Simulation summary

Task: estimate the r2SCAN+rVV10 result for Bi<sub>7</sub>FeSb<sub>24</sub>S<sub>48</sub> (P1).
Answer: formation enthalpy -0.32 eV atom⁻¹

Task: estimate the DFT-r2SCAN result for the (10-17) surface of Ba3Lu4O9 (R3).
Answer: surface energy γ 1.11 J/m2

Task: estimate the G₀W₀@r2SCAN result for SrBi<sub>2</sub>O<sub>6</sub> (P-31m).
Answer: computed difference between the direct and fundamental G0W0 band gaps without excitonic effects 0.20 eV

Task: estimate the r2SCAN+rVV10 result for ScHf<sub>3</sub>N<sub>4</sub> (Pm-3m).
Answer: formation enthalpy -2.09 eV atom⁻¹

Q: What does DFT-r2SCAN give for NaAgGe (Pnma)?
A: The formation enthalpy is -0.04 eV atom⁻¹.

Task: estimate the r2SCAN+rVV10 result for AgInSnS<sub>4</sub> (Imma).
Answer: G-modulus 23 GPa and tensile modulus 64 GPa

Task: estimate the DFT-r2SCAN result for the (11-20) surface of CaLa2SnO6 (R3).
Answer: surface energy γ 1.05 J/m2

Q: What does r2SCAN+rVV10 give for ThSc<sub>3</sub>Sb<sub>4</sub> (Cmmm)?
A: The density is 6.54 g/cm^3, the ΔE vs. competing phases is 16 meV atom⁻¹, the energy of cohesion is 4.88 eV atom⁻¹ and the density of states at the Fermi level is 0.28 per eV per atom.

Task: estimate the the study of a defect (r2SCAN, against HSE06's band edges) result for an Al<sub>i</sub> center in AgCuHgGeTe<sub>4</sub> (I-4).
Answer: defect formation enthalpy at mid-gap E<sub>F</sub> under the growth conditions most favourable to the defect 1.98 eV and energy to form the interstitial from its elemental reservoir at a mid-gap Fermi level 0.61 eV

Task: estimate the DFT-r2SCAN result for beta-NiAl.
Answer: formation enthalpy -0.68 eV atom⁻¹
When it is measured, the formation enthalpy is -28.3 kcal/mol (CsCl type, 298 K).

Q: What does DFT-r2SCAN give for the (10-13) surface of InGeTe3 (P-31m)?
A: The surface energy γ is 0.12 J/m2.

Q: What does DFT-r2SCAN give for a Mg<sub>2</sub>Rh<sub>3</sub>Si(131) slab (Cmmm)?
A: The surface energy γ is 1.81 J/m2.